DFT results

CoAg<sub>2</sub>ScF<sub>7</sub> [Imma, No. 74], substitutional Cl on the F site (Cl<sub>F</sub>) (next to 1 Sc), site fraction 1/28 by r²SCAN (remark: not the ground state) => net spin moment of the cell 12 μB, largest spin moment on one atom 2.693 μB
pyrite-type PdN<sub>2</sub>, neutral missing Pd atom (v<sub>Pd</sub>), 48 atoms per supercell by HSE (remark: doubtful: the k-points may have missed a band edge, or a crossing of bands) => theoretical widest gap near the Fermi level 0.477 eV, theoretical gap between filled and empty levels 0.477 eV
Pd20Zn3Cd [I4/mmm] by r²SCAN => density 11.30 g/cm³, mean distance to the nearest neighbour 2.703 Å, lattice constant a 5.627 Å, lattice constant c 22.62 Å, mean distance from Zn to its 12 nearest neighbours 2.710 Å, mean distance from Cd to its 12 nearest neighbours 2.736 Å
orthorhombic Cu<sub>2</sub>GeSe<sub>3</sub>(010), 17.5 Å thin film by MACE-MPA-0 (machine-learned potential) => surface energy 0.29 J/m2
InAl3P2As2 [Amm2], neutral As vacancy (next to 2 Al and 2 In), 32-atom cell by rVV10 (remark: doubtful: the moment doesn't fit the electron count, so bands are partly filled on this k-mesh) => net spin moment of the cell 0.701 μB, largest spin moment on one atom 0.047 μB
Co<sub>4</sub>Se<sub>4</sub>BrCl<sub>3</sub> [P1, No. 1] by LDA => electron effective mass 0.59 m_e
CuTi<sub>2</sub>H<sub>2</sub>(100) [I4/mmm, No. 139], 9.3 Å thin film by r²SCAN => surface energy 1.93 J/m2
CaGeO<sub>3</sub> wollastonite, substitutional S on the O site (S<sub>O</sub>) (site 8 of 9), site fraction 1/18 by GGA-PBEsol => substitution energy 2.99 eV